Simulation summary

Li₂Mn₅O₁₁ (space group C2/m) was studied in r2SCAN+U, where its magnetic moment equals 0.0 μB per atom. ordered NiSn₀.₂Si₀.₈ (space group Cmc2₁) was studied in r2SCAN meta-GGA, where its density equals 6.61 g/cm³, its energy above competing phases equals 90 meV/atom, its cohesive energy equals 4.87 eV/atom and its states at Fermi level equals 0.27 per eV per atom. Within r2SCAN meta-GGA, pseudo-hollandite TlCr₅S₈ is found to have a largest atomic moment of 2.71 μB. inverse tetragonal Heusler Mn₂PtSn was studied in r2SCAN meta-GGA, where its volume equals 16 Å³ per atom. Within r2SCAN+rVV10, PbI₂ (space group P2₁/c) is found to have a magnetic moment of 0.0 μB per atom. Within r2SCAN meta-GGA, ZnMoN₂ (space group P6₃/mmc) is found to have a magnetic moment of 0.0 μB per atom. Ca₂GdRuO₆ (space group C2/m) was studied in r2SCAN meta-GGA, where its density equals 5.47 g/cm³, its energy above competing phases equals 50 meV/atom and its cohesive energy equals 5.80 eV/atom. Within r2SCAN meta-GGA, Sc₄CSb₂ (space group I4/mmm) is found to have a bulk modulus of 84 GPa. CsTlBaTe3 (space group Cmcm) was studied in DFT (PBE), where its formation energy equals -1.0 eV per atom. LaYTe₃ (space group Cmcm) (start: r²SCAN) was studied in G₀W₀@r2SCAN, where its least direct gap by G0W0 from r2SCAN equals 1.43 eV and its excess of the least direct gap over the band gap by G0W0 from r2SCAN equals 0.36 eV. Na₂CrO₄ (space group Cmcm) was studied in r2SCAN+U, where its computed band gap equals 3.1 eV. Within r2SCAN meta-GGA, Ba₂OSe (space group P4/nmm) is found to have a formation energy of -2.5 eV per atom.